CdInAlO4 (space group Imma), neutral Al vacancy, 28-atom cell by GGA-PBEsol => net spin moment of the cell 3 μB, largest spin moment on one atom 0.411 μB
AlBN2 (space group R3m, No. 160), neutral nitrogen vacancy (next to 1 Al and 3 B), 28-atom cell by GGA-PBEsol (remark: doubtful) => net spin moment of the cell 0.489 μB, largest spin moment on one atom 0.021 μB
MgGeO3 (space group P1, No. 1), neutral magnesium vacancy (6-fold site), 30-atom cell by AM05 => net spin moment of the cell 2.001 μB, largest spin moment on one atom 0.734 μB
ordered Ga0.5Al0.5P (space group P1, No. 1), neutral gallium vacancy (site 2 of 2), 32-atom cell by HSE (remark: doubtful) => net spin moment of the cell 3 μB
ordered GeSe0.75Te0.25, lithium dopant on a germanium site (next to 2 Se and 1 Te) in a sheet, 1 in 16 by WC (remark: doubtful) => net spin moment of the cell 0.484 μB, largest spin moment on one atom 0.105 μB
AuCrS2 (space group R-3m, No. 166), neutral sulfur vacancy, 32-atom cell by GGA-PBEsol => net spin moment of the cell 0.000 μB, largest spin moment on one atom 2.576 μB
NbOI2 (space group P1, No. 1), neutral niobium vacancy, 32-atom cell by LDA (remark: doubtful) => net spin moment of the cell 0.001 μB, largest spin moment on one atom 0.001 μB
AgAuF4 (space group I4/mcm), O substituting for F, 6.25% O by GGA-PBE => net spin moment of the cell 1 μB, largest spin moment on one atom 0.222 μB
MgO, nitrogen dopant on an oxygen site, 1 in 27 by GGA-PBE => net spin moment of the cell 1 μB, largest spin moment on one atom 0.443 μB
In4TeSeS2 (space group P3m1, No. 156), phosphorus dopant on a selenium site, under -1.5% of biaxial strain in the (0001) plane (on the ordered crystal's own axes), 1 in 4 by r²SCAN (remark: doubtful: the moment doesn't fit the electron count, so bands are partly filled on this k-mesh) => net spin moment of the cell 0.626 μB, largest spin moment on one atom 0.085 μB
Li3Cl2Br (space group P3m1, No. 156), tellurium dopant on a bromine site (site 2 of 2), 1 in 8 by GGA-PBE => net spin moment of the cell 1 μB, largest spin moment on one atom 0.339 μB
K2GeAs2 (space group Ibam, No. 72), neutral germanium vacancy, 30-atom cell by GGA-PBE => net spin moment of the cell 4 μB, largest spin moment on one atom 0.317 μB
Be5O4S (space group R3m, No. 160), arsenic dopant on a sulfur site, 1 in 4 by vdW-DF2 (remark: doubtful) => net spin moment of the cell 0.000 μB, largest spin moment on one atom 0.000 μB
GaAlN2 (space group Pmn21), C substituting for N (next to 3 Al and 1 Ga), 1 in 16 by GGA-PBEsol => net spin moment of the cell 0.999 μB, largest spin moment on one atom 0.269 μB
ordered CoGe0.25Si0.75 (space group R3, No. 146), neutral cobalt-on-germanium antisite, 32-atom cell by optB86b-vdW (remark: doubtful: the moment doesn't fit the electron count, so bands are partly filled on this k-mesh) => net spin moment of the cell 4.404 μB, largest spin moment on one atom 1.702 μB
M'-YTaO4 (space group P2/c, No. 13), neutral tantalum vacancy, 24-atom cell by GGA-PBE => net spin moment of the cell 4.999 μB, largest spin moment on one atom 0.888 μB
B6P5N (space group Cm, No. 8), mercury dopant on a boron site (site 4 of 4), 1 in 24 by LDA (remark: doubtful: the moment doesn't fit the electron count, so bands are partly filled on this k-mesh) => net spin moment of the cell 0.540 μB, largest spin moment on one atom 0.062 μB
BaTiO3 (space group Pm-3m), V substituting for Ti, 25% V by SCAN => net spin moment of the cell 1 μB, largest spin moment on one atom 0.789 μB
ordered In0.5Ga1.5S3 (space group R3, No. 146), germanium dopant on an indium site, 1 in 4 by GGA-PBEsol (remark: doubtful) => net spin moment of the cell 0.000 μB, largest spin moment on one atom 0.000 μB
CaZnO2 (space group P3m1), Cl substituting for O (site 6 of 6), 4.17% Cl by GGA-PBEsol (remark: doubtful: the moment doesn't fit the electron count, so bands are partly filled on this k-mesh) => net spin moment of the cell 0.555 μB, largest spin moment on one atom 0.020 μB
ordered Hf0.5Ti0.5O2 (space group P2_12_12, No. 18), niobium dopant on a titanium site, 1 in 4 by optB88-vdW => net spin moment of the cell 0.999 μB, largest spin moment on one atom 0.321 μB
TiSi2O6 (space group C2, No. 5), silver dopant on a titanium site, 1 in 4 by PBE+U => net spin moment of the cell 1 μB, largest spin moment on one atom 0.153 μB
willemite-II Si3N4, aluminum dopant on a silicon site, 4.17% Al by GGA-PBEsol => net spin moment of the cell 1 μB, largest spin moment on one atom 0.050 μB
Ge4Te3Se, Sb substituting for Te (site 2 of 2) in a sheet, 8.33% Sb by PW91 (remark: doubtful) => net spin moment of the cell 0.246 μB, largest spin moment on one atom 0.060 μB
Mg3ICl5 (space group P31m, No. 157), neutral magnesium-on-chlorine antisite (site 1 of 2), 27-atom cell by r2SCAN+D3(BJ) => net spin moment of the cell 0.999 μB, largest spin moment on one atom 0.053 μB
ordered Ge0.5Si2.5N4 (space group I-4, No. 82), neutral silicon vacancy (site 2 of 2), 28-atom cell by r2SCAN+D3(BJ)-ATM => net spin moment of the cell 4 μB, largest spin moment on one atom 0.465 μB
Cu2GaAlO4 (space group P-3m1, No. 164), neutral gallium vacancy, 32-atom cell by r²SCAN => net spin moment of the cell 3 μB, largest spin moment on one atom 0.235 μB
HgZnSiSe4 (space group I-4, No. 82), bismuth dopant on a silicon site, 1 in 5 by GGA-PBE => net spin moment of the cell 1 μB, largest spin moment on one atom 0.213 μB
ordered Mg0.5Cd0.5Te (space group P3m1, No. 156), neutral magnesium vacancy, 36-atom cell by GGA-PBE (remark: doubtful) => net spin moment of the cell 0.488 μB, largest spin moment on one atom 0.086 μB
antiperovskite Na3OCl, phosphorus dopant on an oxygen site, 12.5% P by PBEsol0 => net spin moment of the cell 1 μB, largest spin moment on one atom 0.337 μB
SrPbTi2O6 (space group P4mm, No. 99), tantalum dopant on a titanium site, 25% Ta by HSE (remark: doubtful) => net spin moment of the cell 0.250 μB, largest spin moment on one atom 0.080 μB
Mg2GeSiO6 (space group R3, No. 146), neutral germanium vacancy, 40-atom cell by r²SCAN => net spin moment of the cell 4 μB, largest spin moment on one atom 0.534 μB